Computed values

According to rev-vdW-DF2, the reaction Si2H6* → 2 SiH3* on Co/Si-terminated CoSi(100) precovered with 1.3 iPr-amd per nm² (1.56 nm² cell, iPr-amd: N,N'-diisopropylacetamidinate) (remark: not checked against measurements; it may split as it lands) has a reaction energy (each species adsorbed separately) of -0.60 eV.

According to r²SCAN on r²SCAN+rVV10 geometries, the reaction Si-N + HCl → Si-Cl + H-N of one molecule with one Si-N bond in silicon-rich amorphous SiN:H network in which H makes up 13% of the atoms (Si52N56H16 cell) (at one 1.76 Å bond picked for a low product, with the attacked Si bonded to 1 H, 2 N and 1 Si, and the leaving N to 3 Si at angles of 119° and 125° to the bond) (remark: the same calculation in r2SCAN+rVV10 missed its lab check on reaction energies; the glass is a bond-switching model) has a reaction energy (from the free gas and the empty glass, negative if favourable) of -0.65 eV.

At the RPBE//r²SCAN+rVV10 level, the reaction TiCl3* → TiCl2* + Cl* (further dissociation; following TiCl4 → TiCl3* + Cl*; the grafted Ti is bonded to four W of the surface) on bare W(110) (1.13 nm² cell) (remark: not checked against measurements; the starting surface has a lower form) shows a reaction energy of 0.03 eV and a reaction energy (to the product, at the best site found) of -0.23 eV.

At the HSE06-D3(BJ)//r²SCAN+rVV10 level, the etch step (*Ge)2(*GeH)Ge• + PF5(g) → (*Ge)2(*GeH)GeF + PF4(g) (the dangling bond taking F from PF5) on Ge(100)-(2×1), with one H on each dimer atom (1.28 nm² cell) (remark: not checked against measurements; other bonds change too) shows a reaction energy (from the separated reactants to the separated products) of 0.76 eV, a reaction energy (from the separated reactants to the adsorbed products, before desorption) of 0.01 eV and a desorption energy of the gaseous product of 0.74 eV.

According to optB88-vdW//rev-vdW-DF2, the reaction Mo(C6H6)* → Mo* + C6H6* on Mo/Si-terminated tetragonal MoSi2(110) (remark: this method puts whole depositions too far uphill) has a reaction energy (each species adsorbed separately) of 1.56 eV.

At the optB88-vdW//rev-vdW-DF2 level, HCOOH* dissociation into HCO* and OH* on Mo(321) with 2.7 preadsorbed CH2CHCH2 per nm² (cell cross-section 1.11 nm^2) (remark: not checked against measurements) shows a reaction energy (each species adsorbed separately) of -1.47 eV.

According to rev-vdW-DF2, the splitting of Ni(CO)4* into Ni(CO)3* and CO* on the Ni2Al3(10-11) surface with aluminum as the outermost layer (remark: this method puts whole depositions too far uphill; a bond is so stretched that an adsorbate may be little more than its pieces) has a reaction energy (each species adsorbed separately) of -0.70 eV.

According to rev-vdW-DF2, the reaction Al(CH3CH(CH2)CH3)2(Cp)* → Al(CH3CH(CH2)CH3)(Cp)* + CH3CH(CH2)CH3* on Al/Cu-terminated θ-CuAl2(101) (remark: this method puts whole depositions too far uphill) has a reaction energy (each species adsorbed separately) of -0.12 eV.

According to rev-vdW-DF2, the reaction Hf(N(CH3)2)4(NH)* → Hf(N(CH3)2)3(NH)* + N(CH3)2* on Hf/N-terminated HfN(100) (remark: this method puts whole depositions too far uphill) has a reaction energy (each species adsorbed separately) of -0.26 eV.

According to r²SCAN+rVV10//rev-vdW-DF2, *BH3 → *BH2 + *H on Ru(0001) predosed with fluorine to 11.8 atoms nm⁻² (cell cross-section 1.02 nm^2) (remark: not checked against measurements) has a reaction energy (each species adsorbed separately) of 0.49 eV.

At the r²SCAN+rVV10//rev-vdW-DF2 level, the reaction H2* → 2 H* on Al-terminated γ-TiAl(110) precovered with 10.2 CH3 per nm² (1.37 nm² cell) (remark: not checked against measurements; the surface itself rearranges; the layer rearranges into a lower form than its reference; the layer has a lower arrangement that the search missed; may include a further rebuilding of the surface; the slab's lower magnetic state isn't used) shows a reaction energy (each species adsorbed separately) of -1.68 eV.

At the rev-vdW-DF2 level, the reaction SiH4* → SiH3* + H* on Si-terminated tetragonal WSi2(112) precovered with 14.5 O per nm² (1.24 nm² cell) (remark: not checked against measurements; the surface itself rearranges; the layer rearranges into a lower form than its reference; the layer has a lower arrangement that the search missed; may include a further rebuilding of the surface) shows a reaction energy (each species adsorbed separately) of -0.08 eV.

According to RPBE//rev-vdW-DF2, the reaction Ir(CH2CHCHCH2)(Cp)* + O* → Ir(cyclo[CCHCHCHCH])(CH2CHCHCH2)* + OH* on Ir(100) (remark: this method puts whole depositions too far uphill; an adsorbate's ring lies on the surface, and has nearly left its metal) has a reaction energy (each species adsorbed separately) of -3.40 eV.

At the rev-vdW-DF2//r²SCAN+rVV10 level, the reaction Ta-O-H* + GaMe3 → Ta-O-GaMe2* + CH4 (next cycle's ligand exchange; following O-H* + TaCl5 → O-TaCl4* + HCl and then O-TaCl4* + H2O → O-TaCl3(OH)* + HCl and then O-TaCl3(OH)* + H2O → O-TaCl2(OH)2* + HCl and then O-TaCl2(OH)2* + H2O → O-TaCl(OH)3* + HCl and then O-TaCl(OH)3* + H2O → O-Ta(OH)4* + HCl; the grafted Ta is bonded to one O and one OH of the surface) on α-cristobalite SiO2(101) with a single-silanol density of 4.9 nm⁻² (slab area 1.63 nm² per cell) (remark: not checked against measurements; other bonds change too) shows a reaction energy (from the separated reactants to the separated products) of -1.60 eV, a reaction energy (from the separated reactants to the adsorbed products, before desorption) of -1.79 eV and a desorption energy of the gaseous product of 0.19 eV.

At the RPBE//rev-vdW-DF2 level, the reaction Al(CH3CH(CH2)CH3)(acac)* → Al(CH3CH(CH2)CH3)* + acac* on Al-terminated NiAl(100) (acac: acetylacetonate) (remark: this method puts whole depositions too far uphill) shows a reaction energy (each species adsorbed separately) of -0.21 eV.

At the RPBE//rev-vdW-DF2 level, the reaction AlH(N(CH3)3)* → AlH* + N(CH3)3* on Al-terminated D023-ZrAl3(110) (remark: this method puts whole depositions too far uphill) shows a reaction energy (each species adsorbed separately) of -0.06 eV.